First-principles data

We ran PET-MAD-S 1.6+D3(BJ) (machine-learned potential) on CsRbBr2 (No. 123) and found that its volume is 37 Å³/atom.

We ran DFT-r2SCAN on RbVOBrCl3 (No. 1) (remark: doubtful) and found that its hole mass (harmonic mean over directions) is 2.874 m_e.

We ran HISS on PtB (No. 63) and found that its density of states within about 0.2 eV of the Fermi level is 0.220 states/eV per atom and its mean Fermi velocity is 8.456 10⁵ m/s.

When Sr2PtZn3 (No. 166) is calculated with DFT-HSE06, the bulk modulus is 54 GPa.

When Mg2HgO3 (No. 63) is calculated with N12-SX, the theoretical band gap is 0.0 eV.

When YRh2Ga3 (No. 191) is calculated with optB88-vdW, the density of states within about 0.2 eV of the Fermi level is 0.571 states/eV per atom.

When Hf4ON (Cmmm) (on the lattice of Hf4CN) is calculated with DFT-r2SCAN, the theoretical band gap is 0.0 eV.

We ran DD-RSH-CAM on Zr2GeSnO8 (No. 82) and found that its theoretical band gap is 6.6 eV.

When Cd6S3Se2Te (No. 115) is calculated with DFT-r2SCAN, the density is 5.214 g/cm³, the mean distance to the nearest neighbour is 2.601 Å, the lattice constant a is 4.308 Å, the lattice constant c is 18.12 Å and the mean distance from the Cd site to its 4 nearest neighbours is 2.633 Å.

We ran DFT-r2SCAN on K3Ca2F7 (No. 139) and found that its theoretical band gap is 6.9 eV.

We ran DFT-PBEsol on Sb2SiO5 (No. 36) and found that its lowest optical phonon at the zone centre (negative if imaginary) is 46.66 cm⁻¹, its mean electronic relative permittivity is 4.834 and its long-wavelength refractive index (mean over directions) is 2.199.

When Ga7Sb5As2 (No. 160) (at 2 GPa) is calculated with r2SCAN+D3(BJ)+SOC, the theoretical band gap is 0.0 eV.